BaAl2O4(0001)/InSb(110), lattice match 2 by r²SCAN+rVV10 with HSE06 band edges → barrier height for holes going from BaAl2O4 to InSb -3.18 eV, barrier height for electrons going from InSb to BaAl2O4 2.36 eV
SrSiO3(11-1)/Sr3V2O8(01-12) by r²SCAN+rVV10 with HSE06 band edges → barrier height for holes going from SrSiO3 to Sr3V2O8 0.239 eV, barrier height for electrons going from Sr3V2O8 to SrSiO3 1.46 eV